DFT results

DFT-PBE run on MoWS4, 2D sheet finished: average electron effective mass = 0.40 m0
PBE+D3(BJ) run on CdZrO2Br2 (P4mm) finished: average electron effective mass = 0.41 m0
vdW-DF-cx run on vacancy-ordered double perovskite cesium tin(IV) chloride (Fm-3m, #225), +2.4% (001) biaxial strain, out-of-plane dimension fixed finished: average electron effective mass = 0.60 m0
WC run on AsAl2BN4 (Pm) finished: average electron effective mass = 0.95 m0
mBJ run on tetragonal BaPbTi2O6 (P4/mmm, #123) (remark: doubtful) finished: average electron effective mass = 0.85 m0
DFT-PBE run on tetragonal SrPbZr2O6 (I-42m, #121) (remark: doubtful) finished: average electron effective mass = 0.50 m0
DFT-PBEsol run on monoclinic Mg3SeTe2 (C2/m, #12) (remark: doubtful) finished: average electron effective mass = 0.24 m0
DFT-r2SCAN run on orthorhombic Ba3Ti2SnO9 (Cmmm, #65), +1.2% uniaxial deformation along [100] finished: average electron effective mass = 2.13 m0
revTPSS run on TiRuO3 (Cc) finished: average electron effective mass = 1.36 m0
GLLB-SC run on NaSbF6 (Fm-3m) finished: average electron effective mass = 1.35 m0
WC+SOC run on β-lead(II) fluoride, biaxially strained by +2.4% in the (001) plane finished: average electron effective mass = 0.78 m0
DFT-r2SCAN run on monoclinic magnesium zirconate (Cm, #8), biaxially strained by -1.2% in the (001) plane (remark: doubtful) finished: average electron effective mass = 1.49 m0
DFT-PBEsol run on InAlSb2 (Cm), +2% uniaxial strain along [001], other dimensions held finished: average electron effective mass = 0.03 m0
DFT-PBEsol run on orthorhombic Ge2ZrSiO6 (Pmm2, #25) finished: average electron effective mass = 0.38 m0
DFT-PBEsol run on orthorhombic PbGeSiN4 (I2_12_12_1, #24) finished: average electron effective mass = 0.16 m0
DFT-PBEsol run on monoclinic GeSiO4 (P2_1, #4), biaxially strained by +1.6% in the (001) plane finished: average electron effective mass = 0.57 m0